First-principles data

Crystal	Case	Functional	Remark	²⁹Si isotropic hyperfine coupling constant [MHz]	b(²⁹Si) (A∥ = a + 2b) [MHz]
c-silicon	arsenic–vacancy complex (AsSi–VSi), charge 0, spin 1/2, about Cs symmetry, nucleus: Si with 4 Si at 2.36 Å, 3.82 Å from the atom with the most spin	HSE06	the isotropic part lacks core polarization	-27.1	-4.87